Computed values

compound & theory & result \\
\hline
atomic Br on Mo(321) & rev-vdW-DF2 & shortest bond from adsorbate Br to surface Mo 2.60 Å \\
SiBr$_{4}$ adsorbed on the (110) facet of Mo$_{3}$Si with Si as the terminating layer & rev-vdW-DF2 & shortest bond from adsorbate Br to surface Mo 2.90 Å; longest Br-Si bond length within the adsorbate 2.27 Å \\